Compound  Space group  System  Theory  Remark  Result
O12P3RbSn2  R-3, #148  uniaxially strained by +1.6% along [0001]  DFT (r2SCAN)  -  theoretical E_gap 4.5 eV
CoFeNiPt  Pmmm, #47  (001) plane strained biaxially by -1.6%  SCAN  -  near-Fermi-level density of states (DOS, window half-width ≈ 0.2 eV) 0.443 states/eV per atom; Fermi-surface average of v_F 4.886 10⁵ m/s; spin polarization near the Fermi level -26.05 %; maximum local spin moment 3.183 Bohr magnetons
Mo3ReS7Te  P3m1  -  rVV10  -  formation energy from the elements -0.7 eV per atom
Mg4N4V  P-43m, #215  -  HSEsol  -  maximum local spin moment 1.224 Bohr magnetons
Co2Pd2RuSi5  P4mm, #99  -  DFT-PBEsol  -  ρ 7.817 g/cm³; mean nearest-neighbour distance 2.465 Å; a-axis lattice constant 2.851 Å; lattice parameter c 14.96 Å; Ru-site bond length averaged over the 12 nearest neighbours 2.619 Å
OSn  -  2D sheet  WC  doubtful: it relaxed to a cell whose proportions differ from the given one's by over 8%  CBM depth below vacuum 3.1 eV
Ge3Ru4Sn  R3, #146  (0001) plane strained biaxially by +2.4%  DFT-PBEsol  -  ε_⊥ (normal to the (0001) plane) -1.718 %
hexagonal Pd2Ge  P-62m  +1.5% biaxial strain in the (10-10) plane  DFT-PBEsol  -  near-Fermi-level density of states (DOS, window half-width ≈ 0.2 eV) 0.244 states/eV per atom; strain energy E_s 3.475 meV/atom; average in-plane stress (tensile positive) 2.451 GPa